DFT results

| Compound | Symmetry | System | Method | H–W bond length at the defect [Å] |
|---|---|---|---|---|
| 2H-WS2 | P63/mmc | Cl on S's site next to interstitial H, 2H polytype, at the measured lattice, charge 0, Cs symmetry | GGA-PBEsol | 1.642 |